With r2SCAN+rVV10, we obtain for polar orthorhombic (Pca21) ZrO2 with La on 6.25% of the cation sites and Ta on 6.25% of the cation sites (clamped to the polar phase's (001) plane at -2% biaxial strain, in its own lowest orientation, one quasi-random Zr28La2Ta2O64 cell) (remark: not checked against measurements) an energy referenced to the polar Pca21 film of -22.2 meV per formula unit. With DFT (LDA), we obtain for vacancy-compensated Gd-doped HfO2 in the antipolar Pbca structure, 6.25% Gd on cation sites, 1.56% V_O on O sites (clamped to the polar phase's (001) plane at -1% biaxial strain, in its own lowest orientation, one quasi-random Hf30Gd2O63 cell) (remark: not checked against measurements) an energy referenced to the polar Pca21 film of -14.4 meV per formula unit. With HSE06 on r2SCAN+rVV10 geometries, we obtain for vacancy-compensated Ga-doped ZrO2 in the antipolar Pbca structure, 6.25% Ga on cation sites, 1.56% V_O on O sites (clamped to the polar phase's (111) plane at +3% biaxial strain, in its own lowest orientation, one quasi-random Zr30Ga2O63 cell) (remark: not checked against measurements; the polar phase is strongly distorted) an energy referenced to the polar Pca21 film of 38.4 meV per formula unit. With HSE06 on r2SCAN+rVV10 geometries, we obtain for tetragonal (P42/nmc) HfO2 doped with 6.25 at.% Ti (cation basis) (clamped to the polar phase's (111) plane at -2% biaxial strain, in its own lowest orientation, one quasi-random Hf30Ti2O64 cell) (remark: the same calculation in r2SCAN+rVV10 missed its lab check; the tetragonal cell is distorted, and is tetragonal only on average) an energy referenced to the polar Pca21 film of -5.4 meV per formula unit. With DFT (LDA), we obtain for P42/nmc-phase HfO2 whose cation sites are 6.25% Y and whose O sites are 1.56% vacant, the vacancies compensating the dopant (clamped to the polar phase's (001) plane at -3% biaxial strain, in its own lowest orientation, one quasi-random Hf30Y2O63 cell) (remark: the same calculation in r2SCAN+rVV10 missed its lab check) an energy referenced to the polar Pca21 film of -3.1 meV per formula unit. With r2SCAN+rVV10, we obtain for monoclinic (P21/c) ZrO2 with Ti on 12.5% of the cation sites (clamped to the polar phase's (001) plane at +2% biaxial strain, in its own lowest orientation, one quasi-random Zr28Ti4O64 cell) (remark: not checked against measurements) an energy referenced to the polar Pca21 film of -56.8 meV per formula unit. With r2SCAN+rVV10, we obtain for antipolar orthorhombic (Pbca) ZrO2 (clamped to the polar phase's (101) plane at +3% biaxial strain, in its own lowest orientation) (remark: not checked against measurements) an energy referenced to the polar Pca21 film of -4.6 meV per formula unit. With r2SCAN+rVV10, we obtain for HfO2:La (Pca2₁, 6.25% cation-site substitution, 1.56% of O sites vacant for charge balance) (clamped to the polar phase's (111) plane at +3% biaxial strain, in its own lowest orientation, one quasi-random Hf30La2O63 cell) (remark: not checked against measurements) an energy referenced to the polar Pca21 film of 0.0 meV per formula unit. Calculations on Be-doped monoclinic Hf0.5Zr0.5O2 (P21/c) with Be on 3.12% of cation sites and charge-compensating vacancies on 1.56% of O sites (clamped to the polar phase's (001) plane at +2% biaxial strain, in its own lowest orientation, one quasi-random Zr16Hf15BeO63 cell) with HSE06 on r2SCAN+rVV10 geometries (remark: not checked against measurements) yield an energy referenced to the polar Pca21 film of -93.4 meV per formula unit. With HSE06 on r2SCAN+rVV10 geometries, we obtain for polar orthorhombic (Pca21) ZrO2 with Er on 6.25% of the cation sites and compensating vacancies on 1.56% of the O sites (clamped to the polar phase's (111) plane at +2% biaxial strain, in its own lowest orientation, one quasi-random Zr30Er2O63 cell) (remark: not checked against measurements) an energy referenced to the polar Pca21 film of 0.0 meV per formula unit. With r2SCAN+rVV10, we obtain for P42/nmc-phase Hf0.5Zr0.5O2 whose cation sites are 12.5% Gd and whose O sites are 3.12% vacant, the vacancies compensating the dopant (clamped to the polar phase's (111) plane at +2% biaxial strain, in its own lowest orientation, one quasi-random Hf14Zr14Gd4O62 cell) (remark: this method missed its lab check; the polar phase is strongly distorted; the tetragonal cell is distorted, and is tetragonal only on average) an energy referenced to the polar Pca21 film of -21.0 meV per formula unit. With DFT-PBEsol, we obtain for antipolar orthorhombic (Pbca) HfO2 with Sc on 6.25% of the cation sites and compensating vacancies on 1.56% of the O sites (clamped to the polar phase's (111) plane at -3% biaxial strain, in its own lowest orientation, one quasi-random Hf30Sc2O63 cell) (remark: not checked against measurements) an energy referenced to the polar Pca21 film of -26.2 meV per formula unit. With HSE06 on r2SCAN+rVV10 geometries, we obtain for tetragonal (P42/nmc) ZrO2 with Gd on 12.5% of the cation sites and compensating vacancies on 3.12% of the O sites (clamped to the polar phase's (111) plane at +2% biaxial strain, in its own lowest orientation, one quasi-random Zr28Gd4O62 cell) (remark: the same calculation in r2SCAN+rVV10 missed its lab check; the polar phase is strongly distorted; a more distorted form of the stress-free polar phase is lower; the tetragonal cell is distorted, and is tetragonal only on average) an energy referenced to the polar Pca21 film of -39.9 meV per formula unit. Calculations on Mg-doped monoclinic Hf0.5Zr0.5O2 (P21/c) with Mg on 6.25% of cation sites and charge-compensating vacancies on 3.12% of O sites (clamped to the polar phase's (001) plane at 0% biaxial strain, in its own lowest orientation, one quasi-random Hf15Zr15Mg2O62 cell) with HSE06 on r2SCAN+rVV10 geometries (remark: not checked against measurements) yield an energy referenced to the polar Pca21 film of -55.5 meV per formula unit. Calculations on antipolar orthorhombic (Pbca) ZrO2 with Ce on 12.5% of the cation sites (clamped to the polar phase's (111) plane at -2% biaxial strain, in its own lowest orientation, one quasi-random Zr28Ce4O64 cell) with r2SCAN+rVV10 (remark: not checked against measurements) yield an energy referenced to the polar Pca21 film of -10.2 meV per formula unit. Calculations on monoclinic (P21/c) ZrO2 with Sc on 12.5% of the cation sites and compensating vacancies on 3.12% of the O sites (clamped to the polar phase's (001) plane at 0% biaxial strain, in its own lowest orientation, one quasi-random Zr28Sc4O62 cell) with HSE06 on r2SCAN+rVV10 geometries (remark: not checked against measurements) yield an energy referenced to the polar Pca21 film of -46.5 meV per formula unit. Calculations on Y/Ta co-substituted Pca2₁ HfO2 (Y on 6.25% of cation sites, Ta on 6.25% of cation sites) (clamped to the polar phase's (001) plane at 0% biaxial strain, in its own lowest orientation, one quasi-random Hf28Y2Ta2O64 cell) with HSE06 on r2SCAN+rVV10 geometries (remark: not checked against measurements) yield an energy referenced to the polar Pca21 film of 0.0 meV per formula unit. With HSE06 on r2SCAN+rVV10 geometries, we obtain for antipolar orthorhombic (Pbca) ZrO2 with Lu on 6.25% of the cation sites and compensating vacancies on 1.56% of the O sites (clamped to the polar phase's (111) plane at 0% biaxial strain, in its own lowest orientation, one quasi-random Zr30Lu2O63 cell) (remark: not checked against measurements) an energy referenced to the polar Pca21 film of -3.5 meV per formula unit. Calculations on Ce-doped m-HfO2 (P21/c), 6.25 cat% Ce (clamped to the polar phase's (001) plane at +1% biaxial strain, in its own lowest orientation, one quasi-random Hf30Ce2O64 cell) with r2SCAN+rVV10 (remark: not checked against measurements) yield an energy referenced to the polar Pca21 film of -26.5 meV per formula unit.